Y2GeI2 (space group R-3m), temperature: 600, doping: 20 by scattering in proportion to the density of states in r2SCAN with spin-orbit coupling => S (n-type, 10²⁰ cm⁻³, 600 K, τ ∝ 1/DOS) -220 uV/K, Seebeck coefficient at 600 K and a hole concentration of 10²⁰ cm⁻³ (scattering rate proportional to the DOS) 113 uV/K
Bi2ICl (space group C2/m), temperature: 600, bands: hse06, doping: 20 by Boltzmann transport with scattering in proportion to the density of states (r2SCAN's bands fitted to HSE06's, with spin-orbit coupling) => S (n-type, 10²⁰ cm⁻³, 600 K, τ ∝ 1/DOS) -19 uV/K, Seebeck coefficient at 600 K and a hole concentration of 10²⁰ cm⁻³ (scattering rate proportional to the DOS) -27 uV/K
Ca2PtH4 (space group I4/mmm), temperature: 600, bands: hse06, doping: 20 by Boltzmann transport with scattering in proportion to the density of states (r2SCAN's bands fitted to HSE06's, with spin-orbit coupling) => S (n-type, 10²⁰ cm⁻³, 600 K, τ ∝ 1/DOS) -180 uV/K, Seebeck coefficient at 600 K and a hole concentration of 10²⁰ cm⁻³ (scattering rate proportional to the DOS) 116 uV/K
PtUO4 (space group C2/m), temperature: 600, doping: 20 by scattering in proportion to the density of states in r2SCAN with spin-orbit coupling => S (n-type, 10²⁰ cm⁻³, 600 K, τ ∝ 1/DOS) -392 uV/K, Seebeck coefficient at 600 K and a hole concentration of 10²⁰ cm⁻³ (scattering rate proportional to the DOS) 282 uV/K
GaGeTe (space group R-3m), temperature: 600, doping: 20 by scattering in proportion to the density of states in r2SCAN with spin-orbit coupling => S (n-type, 10²⁰ cm⁻³, 600 K, τ ∝ 1/DOS) -17 uV/K, Seebeck coefficient at 600 K and a hole concentration of 10²⁰ cm⁻³ (scattering rate proportional to the DOS) 46 uV/K
PbTe (space group P63/mmc), temperature: 600, bands: hse06, doping: 20 by Boltzmann transport with scattering in proportion to the density of states (r2SCAN's bands fitted to HSE06's, with spin-orbit coupling) => S (n-type, 10²⁰ cm⁻³, 600 K, τ ∝ 1/DOS) 16 uV/K, Seebeck coefficient at 600 K and a hole concentration of 10²⁰ cm⁻³ (scattering rate proportional to the DOS) -69 uV/K
PbRbSb (space group Imm2), temperature: 600, doping: 20 by scattering in proportion to the density of states in r2SCAN with spin-orbit coupling => S (n-type, 10²⁰ cm⁻³, 600 K, τ ∝ 1/DOS) -167 uV/K, Seebeck coefficient at 600 K and a hole concentration of 10²⁰ cm⁻³ (scattering rate proportional to the DOS) 143 uV/K
CuH (space group P63mc) by Boltzmann transport with scattering in proportion to the density of states (r2SCAN's bands fitted to HSE06's, with spin-orbit coupling) => S (n-type, 10²⁰ cm⁻³, 600 K, τ ∝ 1/DOS) -146 uV/K, Seebeck coefficient at 600 K and a hole concentration of 10²⁰ cm⁻³ (scattering rate proportional to the DOS) 178 uV/K
Cu2SiSe3 (space group Imm2), temperature: 600, doping: 20 by scattering in proportion to the density of states in r2SCAN with spin-orbit coupling => S (n-type, 10²⁰ cm⁻³, 600 K, τ ∝ 1/DOS) -66 uV/K, Seebeck coefficient at 600 K and a hole concentration of 10²⁰ cm⁻³ (scattering rate proportional to the DOS) -38 uV/K
KSbTe2 (space group R-3m), temperature: 600, bands: hse06, doping: 20 by Boltzmann transport with scattering in proportion to the density of states (r2SCAN's bands fitted to HSE06's, with spin-orbit coupling) => S (n-type, 10²⁰ cm⁻³, 600 K, τ ∝ 1/DOS) -36 uV/K, Seebeck coefficient at 600 K and a hole concentration of 10²⁰ cm⁻³ (scattering rate proportional to the DOS) 375 uV/K
CuRbTe (space group Pmma) by scattering in proportion to the density of states in r2SCAN with spin-orbit coupling => S (n-type, 10²⁰ cm⁻³, 600 K, τ ∝ 1/DOS) -75 uV/K, Seebeck coefficient at 600 K and a hole concentration of 10²⁰ cm⁻³ (scattering rate proportional to the DOS) 198 uV/K